DFT results

* α-cristobalite SiO2(101) with a surface Si-CH3 density of 4.9 nm⁻², etch step (*O)3Si(CH3) + HCl(g) → (*O)2SiCl(CH3) + *OH (HCl breaking the Si-O back bond), 1.63 nm² cell: r2SCAN+rVV10 bond length d_Si–Cl in the product for the bond formed in the reaction 2.06 angstrom, bond length d_O–H in the product for the bond formed in the reaction 0.96 angstrom
* 4H-SiC(0001) with a monolayer of H (one on each outermost Si atom), etch step (*C)3Si• + BCl3(g) → (*C)3SiCl + BCl2(g) (the dangling bond taking Cl from BCl3), 0.98 nm² cell: r2SCAN+rVV10 (remark: on the hexagonally stacked one of this polytype's two terraces) bond length d_Si–Cl in the product for the bond formed in the reaction 2.07 angstrom